[r2SCAN] monoclinic HgCd2Se3 in #9, ε_biax = +1.5% in the (001) plane (remark: without LO-TO splitting): top optical phonon = 182 cm⁻¹
[HSE03+SOC] orthorhombic GaW6Ti in #38: computed band gap = 0.00 eV
[HISS] rhombohedral Ga5PAs3Sb in #160, +2.25% uniaxial strain parallel to [11-20]: volume = 23.3 Å³ per atom
[AM05] Mo3Cu in P2/m (remark: doubtful: it includes the strain energy of another functional's geometry): energy of formation = 0.23 eV per atom
[WC] rhombohedral Al3YO6 in #146, +2.25% uniaxial strain parallel to [0001]: volume = 9.8 Å³ per atom
[PBEsol] tetragonal BiGaPt2Zr2 in #122 (remark: doubtful): mean electronic relative permittivity = 19.44, mean lattice thermal conductivity at 300 K = 8.979 W/(m K), lattice thermal conductivity across the c axis at 300 K = 9.169 W/(m K), lattice thermal conductivity along the c axis at 300 K = 8.598 W/(m K), mean lattice thermal conductivity at 300 K with a single isotope of each element = 9.062 W/(m K), long-wavelength refractive index (mean over directions) = 4.409
[optB88-vdW] rhombohedral Al4CaAs4Se in #160: mean electron mass = 0.13 electron masses
[r2SCAN] cubic HfSi in #225: density of states within about 0.2 eV of the Fermi level = 0.241 states/eV per atom, mean Fermi velocity = 4.807 10⁵ m/s, shear modulus (Hill average) = 51.99 GPa, Young's modulus (Hill average) = 136.9 GPa, energy relative to the Pnma structure = 254.6 meV/atom, Poisson's ratio (Hill average) = 0.317